First-principles data

DD-r²SCAN predicts that C replacing N (CN) in β-silicon nitride (lowest-energy configuration for each charge state) (remark: not checked against measurements) has an algebraically smallest eigenvalue of Pij, the elastic dipole tensor, in the +1 charge state with EF at the valence-band edge (positive if the crystal expands) of -13.5 eV, an intermediate principal component of the defect elastic dipole in charge state +1, Fermi energy at the valence-band maximum, positive for a defect that expands the host of 9.6 eV and a largest eigenvalue of the defect force-dipole tensor at charge +1, with the Fermi level at the valence band edge (positive when the defect expands the lattice) of 9.6 eV.

HSE06 predicts that Li on Zn's site in InGaZnO4 [P2/m] (with its cations ordered, in its lowest form at each charge) (remark: the supercell may bias an open shell's anisotropy; not checked against measurements) has an algebraically smallest eigenvalue of Pij, the elastic dipole tensor, in the +1 charge state with EF at the valence-band edge (positive if the crystal expands) of -0.2 eV, an intermediate principal component of the defect elastic dipole in charge state +1, Fermi energy at the valence-band maximum, positive for a defect that expands the host of 2.0 eV and a largest eigenvalue of the defect force-dipole tensor at charge +1, with the Fermi level at the valence band edge (positive when the defect expands the lattice) of 4.9 eV.

HSE06 gives Cd replacing Si (CdSi) in 4H-silicon carbide [P6₃mc] (lowest-energy configuration for each charge state) (remark: not checked against measurements) a lowest eigenvalue of the elastic dipole tensor in charge state 0 (positive for lattice expansion) of 12.0 eV, an intermediate eigenvalue of the elastic dipole tensor in charge state 0 (positive for lattice expansion) of 12.0 eV and a largest principal value of the elastic dipole tensor in charge state 0 (positive for lattice expansion) of 20.5 eV.

PBEsol gives interstitial Zr (Zrᵢ) in monoclinic hafnia [P2₁/c] (at the energy minimum of the migration path) (remark: a rival form or path lies close; not checked against measurements) an algebraically smallest eigenvalue of Pij, the elastic dipole tensor, in the +4 charge state with EF at the valence-band edge (positive if the crystal expands) of 13.1 eV, an intermediate principal component of the defect elastic dipole in charge state +4, Fermi energy at the valence-band maximum, positive for a defect that expands the host of 24.3 eV and a largest eigenvalue of the defect force-dipole tensor at charge +4, with the Fermi level at the valence band edge (positive when the defect expands the lattice) of 33.6 eV.

DD-r²SCAN gives the As-As pair (AsSi–AsSi) in silicon (lowest-energy configuration for each charge state) a lowest eigenvalue of the elastic dipole tensor in charge state 0 (positive for lattice expansion) of 0.4 eV, an intermediate eigenvalue of the elastic dipole tensor in charge state 0 (positive for lattice expansion) of 0.4 eV and a largest principal value of the elastic dipole tensor in charge state 0 (positive for lattice expansion) of 9.7 eV.

HSE06 predicts that the vacancy-Al pair (VO–AlSi) in low quartz (silica) (lowest-energy configuration for each charge state) (remark: not checked against measurements) has an algebraically smallest eigenvalue of Pij, the elastic dipole tensor, in the +1 charge state with EF at the valence-band edge (positive if the crystal expands) of -3.7 eV, an intermediate principal component of the defect elastic dipole in charge state +1, Fermi energy at the valence-band maximum, positive for a defect that expands the host of 2.2 eV and a largest eigenvalue of the defect force-dipole tensor at charge +1, with the Fermi level at the valence band edge (positive when the defect expands the lattice) of 5.2 eV.

DD-r²SCAN predicts that the vacancy-Ge pair (VO–GeLa) in hexagonal lanthana [P3̄m1] (lowest-energy configuration for each charge state) (remark: not checked against measurements) has an algebraically smallest eigenvalue of Pij, the elastic dipole tensor, in the +3 charge state with EF at the valence-band edge (positive if the crystal expands) of -10.1 eV, an intermediate principal component of the defect elastic dipole in charge state +3, Fermi energy at the valence-band maximum, positive for a defect that expands the host of -4.7 eV and a largest eigenvalue of the defect force-dipole tensor at charge +3, with the Fermi level at the valence band edge (positive when the defect expands the lattice) of 8.8 eV.

DD-r²SCAN predicts that Cu on Al's site in alpha-Al2O3 [R-3c] (in its lowest form at each charge) (remark: the supercell may bias an open shell's anisotropy; not checked against measurements) has a lowest eigenvalue of the elastic dipole tensor in charge state 0 (positive for lattice expansion) of 2.9 eV, an intermediate eigenvalue of the elastic dipole tensor in charge state 0 (positive for lattice expansion) of 3.3 eV and a largest principal value of the elastic dipole tensor in charge state 0 (positive for lattice expansion) of 3.3 eV.

DD-r²SCAN gives the vacancy-Al pair (VO–AlZr) in baddeleyite (zirconium dioxide) (lowest-energy configuration for each charge state) (remark: not checked against measurements) an algebraically smallest eigenvalue of Pij, the elastic dipole tensor, in the -1 charge state with EF at the valence-band edge (positive if the crystal expands) of -15.0 eV, an intermediate principal component of the defect elastic dipole in charge state -1, Fermi energy at the valence-band maximum, positive for a defect that expands the host of -4.0 eV and a largest eigenvalue of the defect force-dipole tensor at charge -1, with the Fermi level at the valence band edge (positive when the defect expands the lattice) of -1.9 eV.

HSE06 gives Cu replacing Zn (CuZn) in zinc oxide (lowest-energy configuration for each charge state) (remark: not checked against measurements) a lowest eigenvalue of the elastic dipole tensor in charge state 0 (positive for lattice expansion) of -1.1 eV, an intermediate eigenvalue of the elastic dipole tensor in charge state 0 (positive for lattice expansion) of 0.4 eV and a largest principal value of the elastic dipole tensor in charge state 0 (positive for lattice expansion) of 0.4 eV.

DD-r²SCAN gives the N self-interstitial (Nᵢ) in zincblende boron nitride (lowest-energy configuration for each charge state) (remark: not checked against measurements) a lowest eigenvalue of the elastic dipole tensor in charge state 0 (positive for lattice expansion) of 11.4 eV, an intermediate eigenvalue of the elastic dipole tensor in charge state 0 (positive for lattice expansion) of 23.6 eV and a largest principal value of the elastic dipole tensor in charge state 0 (positive for lattice expansion) of 45.9 eV.

PBEsol predicts that interstitial Ni (Niᵢ) in CuAu-type GaInAs₂ (ordered phase of the alloy, lowest-energy point on the hopping path) (remark: a rival form or path lies close; not checked against measurements) has a lowest eigenvalue of the elastic dipole tensor in charge state 0 (positive for lattice expansion) of 0.1 eV, an intermediate eigenvalue of the elastic dipole tensor in charge state 0 (positive for lattice expansion) of 2.7 eV and a largest principal value of the elastic dipole tensor in charge state 0 (positive for lattice expansion) of 5.2 eV.

HSE06 predicts that the N-N pair (NO–NO) in monoclinic gallium(III) oxide (lowest-energy configuration for each charge state) (remark: not checked against measurements) has a lowest eigenvalue of the elastic dipole tensor in charge state 0 (positive for lattice expansion) of -8.5 eV, an intermediate eigenvalue of the elastic dipole tensor in charge state 0 (positive for lattice expansion) of 6.1 eV and a largest principal value of the elastic dipole tensor in charge state 0 (positive for lattice expansion) of 7.6 eV.

DD-r²SCAN gives Sr replacing Hf (SrHf) in HZO [Pc] (ordered phase of the alloy, minimum-energy defect configuration at each q) (remark: not checked against measurements) an algebraically smallest eigenvalue of Pij, the elastic dipole tensor, in the -2 charge state with EF at the valence-band edge (positive if the crystal expands) of 15.2 eV, an intermediate principal component of the defect elastic dipole in charge state -2, Fermi energy at the valence-band maximum, positive for a defect that expands the host of 21.7 eV and a largest eigenvalue of the defect force-dipole tensor at charge -2, with the Fermi level at the valence band edge (positive when the defect expands the lattice) of 27.7 eV.

HSE06 predicts that a monovacancy (VC) in cubic diamond (carbon) (lowest-energy configuration for each charge state) has an algebraically smallest eigenvalue of Pij, the elastic dipole tensor, in the +1 charge state with EF at the valence-band edge (positive if the crystal expands) of -1.1 eV, an intermediate principal component of the defect elastic dipole in charge state +1, Fermi energy at the valence-band maximum, positive for a defect that expands the host of -0.7 eV and a largest eigenvalue of the defect force-dipole tensor at charge +1, with the Fermi level at the valence band edge (positive when the defect expands the lattice) of 7.5 eV.

r2SCAN gives Be on Al's site in wurtzite AlN [P63mc] (in its lowest form at each charge) (remark: not checked against measurements) a lowest eigenvalue of the elastic dipole tensor in charge state 0 (positive for lattice expansion) of -3.4 eV, an intermediate eigenvalue of the elastic dipole tensor in charge state 0 (positive for lattice expansion) of -3.4 eV and a largest principal value of the elastic dipole tensor in charge state 0 (positive for lattice expansion) of -1.4 eV.